## β-Si3N4(0001) functionalized with NH2 at 6.0/nm² and NH at 6.0/nm², band of the antisymmetric N-H stretch of hydrogen-bonded NH2 bonded to Si (the higher in wavenumber of 2 such; one mode per cell) at the reacting site after the step N-MoF5* + N2H4 → N-MoF4(NHNH2)* + HF (earlier: MoF6 binds at N-H and loses F as HF; one surface proton had also moved), supercell cross-section 1.5 nm²
DFT-PBEsol results
remark: the product may have lower forms
mean length of the stretching bonds: 1.017 Å

## hydroxylated α-Al2O3(0001), with 15.3 bridging OH per nm², band of the O-H stretch of hydrogen-bonded OH bonded to two Al (the 3rd highest in wavenumber of 3 such; one mode per cell) at the reacting site after the step O-H* + SiMe3Cl → O-SiMe3* + HCl, 1.4 nm² cell
r2SCAN+rVV10 results
remark: the product may have lower forms
mean length of the stretching bonds: 0.963 Å
Cartesian force constant between the bond's two atoms (along the bond): 47.2 eV/Å²
hydrogen-bond length from H to O: 2.02 Å

## Ru(0001), with a quarter layer of O in hcp hollows (2×2), band of the symmetric Ru-O stretch of O bonded to three Ru (mixed with the motion of the slab's own bonds; 4 modes per cell), 1.0 nm² cell
DFT-PBEsol results
mean length of the stretching bonds: 1.995 Å

## α-cristobalite SiO2(101) with 4.9 single silanols per nm², band of the Hf-Cl stretch of Cl bonded to Hf (one mode per cell) at the reacting site after the step O-HfCl3* + NH3 → O-HfCl2(NH2)* + HCl (earlier: HfCl4 binds at O-H and loses Cl as HCl), 1.6 nm² cell
rev-vdW-DF2 results
remark: the product may have lower forms
mean length of the stretching bonds: 2.337 Å

## clean silicon (100) surface with p(2×2) dimer buckling, band of the Hf-Cl stretch of Cl bonded to Hf (mixed with the motion of the slab's own bonds; the lower in wavenumber of 2 such; one mode per cell) at the reacting site after the step HfCl4 → HfCl3* + Cl*, supercell cross-section 1.2 nm²
rev-vdW-DF2 results
remark: the product may have lower forms
mean length of the stretching bonds: 2.388 Å

## hydroxylated (-111) face of monoclinic-phase HfO2 with singly coordinated OH at 2.3 nm⁻² and bridging OH at 2.3 nm⁻², band of the O-H stretch of hydrogen-bonded OH bonded to two Hf (one mode per cell) at the reacting site before the step O-H* + SiMe3Cl → O-SiMe3* + HCl, supercell cross-section 1.3 nm²
r2SCAN+rVV10 results
mean length of the stretching bonds: 0.997 Å
Cartesian force constant between the bond's two atoms (along the bond): 34.0 eV/Å²
hydrogen-bond length from H to O: 1.73 Å

## (OH + H)/Ge(100)-(2×1) with one pair on every dimer and all pairs oriented alike along the row, band of the O-H stretch of OH bonded to Ge (4 modes per cell), supercell cross-section 1.3 nm²
DFT-PBEsol results
mean length of the stretching bonds: 0.976 Å

## clean Si0.75Ge0.25(001)-2×1, band of the Si-H stretch of SiH bonded to Ge and two Si (one mode per cell) at the reacting site after the step Si2H6(g) → Si2H5* + H* (at the two atoms of one dimer (bare Si and bare Si)), supercell cross-section 2.4 nm²
DFT-PBEsol results
remark: the product may have lower forms
mean length of the stretching bonds: 1.508 Å